Simulation summary

PBEsol gives Lu$_2$Au$_2$Sn (#136) a calculated band-gap energy of 0.00 eV. HSE06 predicts that SrCaAg$_4$Al$_4$ (#74) has a calculated band-gap energy of 0.00 eV. HISS predicts that SrCaMgAsSb (#36) has a calculated band-gap energy of 1.84 eV. r2SCAN-L gives a (100) film of Sc4Ga2O (about 8 Å thick (on the ordered crystal's own axes)) a calculated band-gap energy of 0.00 eV. r2SCAN+SOC gives a (11$\bar{2}$0)-oriented Au$_3$In$_4$Bi$_3$ surface (#156) (6.7 Å film) a calculated band-gap energy of 0.00 eV. r2SCAN+D3(BJ) gives HfZr2S6 (P-31m) a calculated band-gap energy of 1.22 eV. HSE06 predicts that a (010)-oriented NiCu$_4$Al$_2$ surface (#8) (7.1 Å film) has a calculated band-gap energy of 0.00 eV. HSEsol predicts that a (11$\bar{2}$0)-oriented CsPo surface (#194) (6.2 Å film) has a calculated band-gap energy of 0.00 eV.